Simulation summary

orthorhombic YLuSi2 in Amm2, #38 by MS-B86bl => calculated band gap 0.00 eV